ZrMoW2N2 in Amm2, no. 38 was studied in GGA-PBEsol, where its DOS within ~0.2 eV of EF equals 0.611 states/eV per atom, its directionally averaged bare plasma frequency equals 2.805 eV and its direction-averaged resistivity scaling figure of merit (ρ0λ) equals 19.21 10⁻¹⁶ Ω m².
Within GGA-PBEsol, WMoPt2Al4 in Pmmm, no. 47 is found to have a DOS within ~0.2 eV of EF of 0.704 states/eV per atom, a Hill-averaged shear modulus GH of 66.89 GPa, a VRH-averaged elastic modulus E of 179.8 GPa, a Poisson's ratio (Voigt–Reuss–Hill average) of 0.344, a polycrystalline longitudinal elastic wave velocity vl of 5.067 km s⁻¹ and a transverse elastic wave velocity in the polycrystal of 2.472 km s⁻¹.
Au5InAl4 in P4/mmm, no. 123 was studied in optB86b-vdW, where its DOS within ~0.2 eV of EF equals 0.335 states/eV per atom.
Within GGA-PBEsol, BaMgCd in P-6m2, no. 187 is found to have a DOS within ~0.2 eV of EF of 0.811 states/eV per atom, a ⟨vF⟩ of 4.195 10⁵ m/s, a Hill-averaged shear modulus GH of 10.94 GPa, a VRH-averaged elastic modulus E of 28.06 GPa, an elastic constant C11 of 53.04 GPa and an elastic constant C12 of 23.00 GPa.
Sc3WO in Pm-3m (on the lattice of Sc3NbO) was studied in r²SCAN, where its DOS within ~0.2 eV of EF equals 0.661 states/eV per atom, its directionally averaged bare plasma frequency equals 3.590 eV and its direction-averaged resistivity scaling figure of merit (ρ0λ) equals 16.70 10⁻¹⁶ Ω m².
Within BEEF-vdW, Mg4Au2In in R-3m, no. 166 is found to have a DOS within ~0.2 eV of EF of 0.358 states/eV per atom.
MnCo4Ga3 in R-3m, no. 166 (-3.6% biaxial strain in the (0001) plane, other dimensions held) was studied in GGA-PBEsol, where its DOS within ~0.2 eV of EF equals 0.489 states/eV per atom, its spin polarisation near the Fermi level equals 54.18 %, its maximum site-projected spin moment equals 2.709 μB, its elastic strain energy equals 51.26 meV/atom and its ⟨σ∥⟩ (tension positive) equals -22.12 GPa.
NbIrCo4 in F-43m, no. 216 was studied in LDA, where its DOS within ~0.2 eV of EF equals 1.701 states/eV per atom, its spin polarisation near the Fermi level equals -55.64 % and its maximum site-projected spin moment equals 1.313 μB.
ScPtPd2 in P4/mmm, no. 123 was studied in GGA-PBEsol, where its DOS within ~0.2 eV of EF equals 0.750 states/eV per atom, its ⟨vF⟩ equals 3.537 10⁵ m/s, its Hill-averaged shear modulus GH equals 83.56 GPa, its VRH-averaged elastic modulus E equals 218.3 GPa, its elastic constant C11 equals 263.4 GPa and its elastic constant C12 equals 151.3 GPa.
Within WC, LaAgSi in I-4m2, no. 119 is found to have a DOS within ~0.2 eV of EF of 0.753 states/eV per atom.
Fe2Co3Ge in P-3m1, no. 164 (-3% uniaxial strain along [0001], other dimensions held) was studied in r²SCAN+rVV10, where its DOS within ~0.2 eV of EF equals 0.282 states/eV per atom, its spin polarisation near the Fermi level equals 2.82 %, its maximum site-projected spin moment equals 3.112 μB, its elastic strain energy equals 14.43 meV/atom and its uniaxial stress (tension positive) equals -13.88 GPa.
Within LDA, rock-salt ZrN (+1.5% uniaxial strain along [111]) is found to have a DOS within ~0.2 eV of EF of 0.315 states/eV per atom, a ⟨vF⟩ of 10.47 10⁵ m/s, an elastic strain energy of 2.692 meV/atom and a uniaxial stress (tension positive) of 5.043 GPa.